DFT results

non-crystalline InGaZnO4, O atom (of a hydroxyl; neighbours Ga at 2.11 Å (which has 5 O), Zn at 2.11 Å (6 O), In at 2.19 Å (5 O); H at 0.969 Å; 0.97 Å from the defect) at interstitial H (charge +1; as a hydroxyl; nearest metals Ga at 2.6 Å, In at 2.6 Å, Zn at 2.6 Å, Zn at 2.9 Å and Ga at 3.2 Å)
functional: r²SCAN with a full core hole
remark: such values missed their lab check; a learned potential made the glass; includes a lasting rearrangement of the glass
shift of the onset of the O K-edge absorption (relative to the same atom without the defect): 1.81 eV
shift of the centroid of the O K-edge absorption (relative to the same atom without the defect): 0.81 eV